First-principles data

crystal, theory, remark, r(Mo–Si) for the bond formed in the first product [Å], Mo–Si Mayer bond order in the first product (new bond), Hirshfeld partial charge on the Mo atom of the first product [e]
gas-phase ligand exchange between Mo(N(CH3)2)4 and Si2H6 yielding Mo(N(CH3)2)3(SiH3) and SiH3N(CH3)2, ωB97X-D3(BJ), a ground state's spin is unsure, 2.48, 0.99, 0.58